When the gas-phase dissociative ionization e⁻ + HCOOMe → O2CH⁺ (rearranged) + CH3 + 2 e⁻ (parent molecule: methyl formate) is calculated with ωB97M-V//ωB97X-D3(BJ), the 0 K thermochemical limit for the reaction is 11.31 eV.

When the gas-phase dissociative ionization e⁻ + Me2SO → CH3S(O)CH2 + H⁺ + 2 e⁻ (parent molecule: dimethyl sulfoxide) is calculated with PBE0-D3(BJ)//ωB97X-D3(BJ) (remark: not checked against measurements), the 0 K thermochemical limit for the reaction is 17.79 eV.

When the gas-phase ion-pair formation e⁻ + SiH3(OtBu) → SiH3⁻ + OtBu⁺ (rearranged) + e⁻ is calculated with ωB97M-V//ωB97X-D3(BJ) (remark: not checked against measurements), the 0 K thermochemical limit for the reaction is 9.14 eV.

When electron attachment to an isolated ScH2(NH2) molecule with dissociation into neutral ScH2 and the NH2⁻ anion is calculated with r2SCAN-D4//ωB97X-D3(BJ) (remark: not checked against measurements), the 0 K thermochemical limit for the reaction is 3.72 eV.

We ran r2SCAN-D4//ωB97X-D3(BJ) on the gas-phase dissociative ionization e⁻ + SbH2(vinyl) → SbH(vinyl)⁺ + H + 2 e⁻ (remark: not checked against measurements) and found that its 0 K thermochemical limit for the reaction is 10.52 eV.

When dissociative ionization of gaseous InCl3(AsH3) into InCl2(AsH3) + Cl⁺ + 2 e⁻ by electron impact is calculated with B2GP-PLYP-D3(BJ)//ωB97X-D3(BJ) (remark: not checked against measurements), the 0 K thermochemical limit for the reaction is 16.75 eV.

We ran PBE0-D3(BJ)//ωB97X-D3(BJ) on the gas-phase dissociative ionization e⁻ + SiF(NH2) → SiF⁺ + NH2 + 2 e⁻ (remark: not checked against measurements) and found that its 0 K thermochemical limit for the reaction is 12.03 eV.

When the gas-phase dissociative electron attachment e⁻ + Ge(NHMe)(NEtMe) → Ge(NHMe) + NEtMe⁻ is calculated with B2GP-PLYP-D3(BJ)//ωB97X-D3(BJ) (remark: not checked against measurements), the 0 K thermochemical limit for the reaction is 2.51 eV.